DFT results

Within r2SCAN, Ge8SiC in Imm2 (-1.2% biaxial strain in the (001) plane) is found to have a longest C–neighbour distance in the first coordination sphere of 2.170 Å and an out-of-plane strain normal to (001) of 0.835 %.
orthorhombic CClN in #59 (at 1.5 GPa) was studied in HSE06+D3, where its longest C–neighbour distance in the first coordination sphere equals 1.156 Å and its volumetric change equals -14.31 %.
Within HSE06, monoclinic Y₂C₃N₆ in #12 (-1.5% biaxial strain in the (001) plane) is found to have a longest C–neighbour distance in the first coordination sphere of 1.238 Å and an out-of-plane strain normal to (001) of 0.537 %.
Within r2SCAN, orthorhombic SiC in #58 (at 6 GPa) is found to have a longest C–neighbour distance in the first coordination sphere of 1.597 Å and a volumetric change of -2.679 %.
Within PBEsol, orthorhombic niobium zirconium carbide (NbZr₂C) in #63 is found to have a longest C–neighbour distance in the first coordination sphere of 2.610 Å.
orthorhombic CN in #58 (-0.5% uniaxial strain along [010]) was studied in HSE06, where its longest C–neighbour distance in the first coordination sphere equals 1.578 Å and its mean transverse normal strain equals 0.080 %.
HgCN2 in P21/c (-3% biaxial strain in the (010) plane) was studied in r2SCAN+rVV10, where its longest C–neighbour distance in the first coordination sphere equals 1.273 Å and its out-of-plane strain normal to (010) equals 2.467 %.
Within HSE06, Mg2C3 in C2/m (+2.4% uniaxial strain along [001]) is found to have a longest C–neighbour distance in the first coordination sphere of 1.320 Å and a mean transverse normal strain of -0.806 %.